First-principles data

a-InGaZnO₄ obtained at a quenching rate of 3 K ps⁻¹, O atom (bonded to 2 Ga and 1 Zn; 2.70 Å from the defect) at interstitial H (charge -1; as H on metal; nearest metals Ga at 1.6 Å, Zn at 2.0 Å, Zn at 2.4 Å, Ga at 3.1 Å and Zn at 3.1 Å) by HSE06 on r²SCAN geometries (remark: such values missed their lab check; a learned potential made the glass; usually not the lowest form at this charge) → electric quadrupole coupling constant C_Q of the O-17 nucleus 4.91 MHz